{"formula": "ordered TiS0.25Se1.75", "sg": "P3m1", "xc": "PBEsol", "density of states within about 0.4 eV of the Fermi level [states/eV per atom]": 0.324}
{"formula": "cobalt nickel silicide (CoNiSi4)", "sg": "C2/m", "xc": "PBE", "density of states within about 0.4 eV of the Fermi level [states/eV per atom]": 0.183}
{"formula": "ordered Hf0.25Ti0.75Si", "sg": "P21/m", "case": "P21/m chemical order, 40% hetero-pairs", "xc": "PBEsol", "density of states within about 0.4 eV of the Fermi level [states/eV per atom]": 0.390}
{"formula": "In5AlBi6 intermetallic", "sg": "P-4m2", "xc": "PBEsol", "remark": "doubtful", "density of states within about 0.4 eV of the Fermi level [states/eV per atom]": 0.250}
{"formula": "rhenium niobium molybdenum sulfide (ReNbMo2S8)", "sg": "P-6m2", "xc": "LDA", "density of states within about 0.4 eV of the Fermi level [states/eV per atom]": 0.411, "largest spin moment on one atom [μB]": 0.003}
{"formula": "Td-WTe2", "case": "shear strain of +1.5% between the [010] and [100] directions", "xc": "vdW-DF-cx", "density of states within about 0.4 eV of the Fermi level [states/eV per atom]": 0.297}
{"formula": "AlB2N3", "sg": "P-6m2", "xc": "revPBE+D3(BJ)", "density of states within about 0.4 eV of the Fermi level [states/eV per atom]": 0.082}
{"formula": "Pd8In3Bi intermetallic", "sg": "P-6m2", "case": "cell parameters taken from Ni8In3Bi", "xc": "PBEsol", "density of states within about 0.4 eV of the Fermi level [states/eV per atom]": 0.359}
{"formula": "AgCuIn", "sg": "Cm", "case": "+3% biaxial strain in the (001) plane, other dimensions held", "xc": "PBE+D3", "density of states within about 0.4 eV of the Fermi level [states/eV per atom]": 0.251}
{"formula": "W3NbS3Se5", "sg": "Pm", "case": "+3.6% (001) biaxial strain, out-of-plane dimension fixed", "xc": "PBE+D3(BJ)", "density of states within about 0.4 eV of the Fermi level [states/eV per atom]": 0.237, "energy relative to the unstrained cell [meV/atom]": 35.02, "mean in-plane stress, positive in tension [GPa]": 7.659}
{"formula": "niobium molybdenum nitride (NbMo2N3)", "sg": "P-6m2", "case": "biaxial ε∥ = -1%, (10-10) plane", "xc": "PBEsol", "density of states within about 0.4 eV of the Fermi level [states/eV per atom]": 0.418, "energy relative to the unstrained cell [meV/atom]": 4.573, "mean in-plane stress, positive in tension [GPa]": -7.193}
{"formula": "copper oxide (CuO)", "sg": "P63/mmc", "xc": "PBEsol", "remark": "doubtful", "density of states within about 0.4 eV of the Fermi level [states/eV per atom]": 0.945}
{"formula": "WSeTe", "sg": "Pm", "case": "+1% biaxial strain in the (001) plane", "xc": "r2SCAN", "density of states within about 0.4 eV of the Fermi level [states/eV per atom]": 0.263}
{"formula": "TaSi5Ge6", "sg": "P-4m2", "case": "pressure: 4 GPa", "xc": "vdW-DF", "density of states within about 0.4 eV of the Fermi level [states/eV per atom]": 0.303}
{"formula": "copper zinc oxide (CuZn2O3)", "sg": "R3", "case": "pressure: 5 GPa", "xc": "PBEsol", "remark": "doubtful", "density of states within about 0.4 eV of the Fermi level [states/eV per atom]": 0.463, "spin polarisation near the Fermi level [%]": -39.36}
{"formula": "vanadium molybdenum oxide (V2MoO6)", "sg": "P42/mnm", "xc": "r2SCAN", "density of states within about 0.4 eV of the Fermi level [states/eV per atom]": 0.414, "spin polarisation near the Fermi level [%]": 53.67, "largest spin moment on one atom [μB]": 0.990}